DFT results

HSE12s gives Zr₂CrAu (No. 225) (fixed Zr₂MoAu cell) (remark: doubtful) a lowest optical phonon at the zone centre (negative if imaginary) of 82.08 cm⁻¹.
HSE06 gives VP₄ (vanadium tetraphosphide) (No. 15) (biaxial ε∥ = -1.6%, (100) plane) a density of states within about 0.2 eV of the Fermi level of 0.294 states/eV per atom, an energy relative to the unstrained cell of 6.423 meV/atom and a mean in-plane stress, positive in tension of -4.369 GPa.